Calculated properties

Q: What does r2SCAN+rVV10//rev-vdW-DF2 give for adsorbed CH3NCH2 on the silicon-terminated (210) surface of TiSi (indexed with b < c < a) (remark: the same calculation in rev-vdW-DF2 missed its lab check)?
A: The adsorption energy (negative if bound) is -1.78 eV and the formation energy (against CH4(g), NH3(g) and H2(g)) is 1.71 eV.

Q: What does transition-state theory on optB88-vdW//r2SCAN+rVV10 give for the reaction SiMe2(C2H4CF3)(NMe2) → C7H15F3NSi* + H* (by C-H scission; SiMe2(C2H4CF3)(NMe2) = (dimethylamino)dimethyl(3,3,3-trifluoropropyl)silane) on bare Ru(0001) surface (1.01 nm² slab cell, gas phase at 10 Pa) (remark: r2SCAN+rVV10 missed its lab check on sticking probabilities; crowded by its periodic images)?
A: The Arrhenius activation energy of the reaction from the adsorbed state (250 °C) is 0.35 eV, the log10 of the rate constant of the reaction from the adsorbed state in s⁻¹ (250 °C) is 9.0, the log10 of the reverse rate constant in s⁻¹ (250 °C) is 3.7 and the log10 of the reaction probability per collision (250 °C) is 0.0.

Q: What does ωB97M-V//r2SCAN+rVV10 give for the reaction Hf(acnac)2* + Hacnac(g) → Hf(acnac)3* + H* (on O) (acnac = 4-iminopent-2-en-2-olate) at a top Hf atom (originally bonded to 6 O) on bare m-HfO2(-111) surface (surface unit cell of 1.31 nm²) (remark: not checked against measurements; a state may be metastable; crowded by its periodic images; the last uptake includes an O atom's return to its site)?
A: The reaction energy of the ligand's uptake is -0.77 eV.

Q: What does RPBE//rev-vdW-DF2 give for the reaction cyclo[CH(Si)CHCHCHCH]* → (Cp)* + Si* on Ru/Si-terminated CsCl-type RuSi(110) (remark: not checked against measurements)?
A: The reaction energy (each species adsorbed separately) is 0.32 eV.

Task: estimate the HSE result for Na on Ga's site in wurtzite GaN (space group P63mc) (charge -1, spin 1/2, about Cs symmetry, nucleus: Ga with 4 N at 1.87 to 1.98 Å, 3.96 Å from the atom with the most spin, mean of 2 alike) (remark: the isotropic part lacks core polarization).
Answer: principal ⁶⁹Ga hyperfine value (smallest in size) -4.19 MHz, principal ⁶⁹Ga hyperfine value (middle in size) -4.91 MHz and principal ⁶⁹Ga hyperfine value (largest in size) -4.98 MHz

Task: estimate the harmonic transition-state theory on optB88-vdW//rev-vdW-DF2 result for the reaction Mo((CH3)3CN)Cl* → Mo((CH3)3CN)* + Cl* on Mo(110) (remark: the same calculation in rev-vdW-DF2 missed its lab check on barriers).
Answer: log10 of the forward rate constant in s⁻¹ (200 °C) 8.8, log10 of the forward rate constant in s⁻¹ (300 °C) 9.4 and log10 of the forward rate constant in s⁻¹ (400 °C) 9.9

Q: What does ωB97M-V without VV10//ωB97X-D3(BJ) give for gaseous VO(OH) (name: hydroxooxovanadium)?
A: The dipole moment is 2.83 D.

Task: estimate the PBEsol + Boltzmann transport with a constant mean free path result for B2 YCu (at the r2SCAN equilibrium geometry) (remark: not checked against measurements).
Answer: transverse orbital magnetoresistance Δρ/ρ (averaged over three axes, with field times mean free path at 100 T nm) 0.29 %, transverse orbital magnetoresistance Δρ/ρ (averaged over three axes, with field times mean free path at 1000 T nm) 16 %, longitudinal orbital magnetoresistance Δρ/ρ (averaged over three axes, with field times mean free path at 100 T nm) 0.047 % and longitudinal orbital magnetoresistance Δρ/ρ (averaged over three axes, with field times mean free path at 1000 T nm) 1.7 %

Q: What does transition-state theory on HSE06-D3(BJ)//r2SCAN+rVV10 give for the reaction O-H* + HfCpCl3 → O-Hf(C5H5)Cl2* + HCl (HfCpCl3 = trichloro(cyclopentadienyl)hafnium) at a full inhibitor layer of bis(dimethylamino)dimethylsilane (bound by SiMe2(NMe2)2 + H* → SiC4H12N* + C2H7N; 1.7 per nm²) on a-HfO2 with an OH site density of 6.7 sites/nm² (1.19 nm² slab cell, gas phase at 10 Pa) (remark: not checked against measurements; from a constrained structure, not a true saddle; one patch of a glass that a learned potential made; with estimated vibrations)?
A: The Arrhenius activation energy of the reaction from the adsorbed state (250 °C) is 0.13 eV, the log10 of the rate constant of the reaction from the adsorbed state in s⁻¹ (250 °C) is 9.8 and the log10 of the reaction probability per collision (250 °C) is -9.7.

Task: estimate the HSE06 + one-dimensional multiphonon theory result for a vanadium interstitial in c-silicon (net magnetization 4 μB (q = +1), 5 μB (q = 0)) (remark: the spin is unsure; this level is far from its measurements; other routes probably dominate; such values missed their lab check badly, and real capture can be far faster).
Answer: direct multiphonon capture cross-section at 300 K (electron capture at charge +1) 5.5e-16 cm², direct multiphonon capture cross-section at 150 K (electron capture at charge +1) 5.3e-16 cm², direct multiphonon capture cross-section at 450 K (electron capture at charge +1) 6.5e-16 cm², direct multiphonon capture coefficient at 300 K (electron capture at charge +1) 1.1e-08 cm³/s and activation energy of the capture cross-section near 300 K (electron capture at charge +1) 0.01 eV

Q: What does HSE06+rVV10 on r2SCAN+rVV10 geometries give for single magnesium atom on free-standing graphene with a triple vacancy (remark: not checked against measurements; leaving the opening costs more)?
A: The barrier to pass through the sheet from where it lands is 0.38 eV.

Q: What does ωB97M-V/SMD//B3LYP-D4 give for the aqueous oxidation of the Si-Si bond of Si(SiH3)F2-SiH3 (a cluster model of silicon) by H2O2 with HF (3 further explicit waters, etchant at 1 mol/L, its parts already together, multistep oxidation) (remark: this method missed its lab check; in ωB97M-V/SMD it lies below a neighboring minimum, so is no barrier from that side)?
A: The Gibbs energy of the first transition state relative to the separated reactants (Si-O forms and H transfer, 25 °C) is 37.3 kJ/mol.

Q: What does LAK ΔSCF on r2SCAN geometries give for amorphous In-Ga-Zn-O (In:Ga:Zn = 2:1:1) (quenched sample no. 4, free of defects) (remark: such values missed their lab check; a learned potential made the glass)?
A: The change in the mean binding-energy difference O 1s less In 3d (relative to crystalline In2O3) is 0.01 eV, the change in the mean binding-energy difference O 1s less Ga 2p (relative to crystalline β-Ga2O3) is -0.46 eV and the change in the mean binding-energy difference O 1s less Zn 2p (relative to crystalline ZnO) is -0.40 eV.

Q: What does B2GP-PLYP-D3(BJ)//ωB97X-D3(BJ) give for the gas-phase dissociative electron attachment e⁻ + SnCpMe3 → SnCpMe2⁻ (rearranged) + CH3 (remark: not checked against measurements)?
A: The thermochemical threshold energy at 0 K is 0.73 eV.

Task: estimate the PBEsol + Boltzmann transport with a constant mean free path result for ψ-Au3In2 (at the r2SCAN equilibrium geometry) (remark: not checked against measurements; the lattice has imaginary phonons at 295 K in one or more functionals).
Answer: transverse orbital magnetoresistance Δρ/ρ (averaged over three axes, with field times mean free path at 100 T nm) 1.9 %, transverse orbital magnetoresistance Δρ/ρ (averaged over three axes, with field times mean free path at 1000 T nm) 50 %, longitudinal orbital magnetoresistance Δρ/ρ (averaged over three axes, with field times mean free path at 100 T nm) 1.1 % and longitudinal orbital magnetoresistance Δρ/ρ (averaged over three axes, with field times mean free path at 1000 T nm) 23 %

Q: What does scalar-relativistic ωB97M-V give for the isolated neutral O–Ag diatomic system (lowest state found, E(AB) − E(A) − E(B)) (remark: not checked against measurements)?
A: The interaction energy (0.5 Å apart) is 759.8 eV, the interaction energy (0.6 Å apart) is 412.8 eV, the interaction energy (0.7 Å apart) is 232.5 eV, the interaction energy (0.8 Å apart) is 136.6 eV, the interaction energy (0.9 Å apart) is 82.53 eV and the interaction energy (1 Å apart) is 50.25 eV.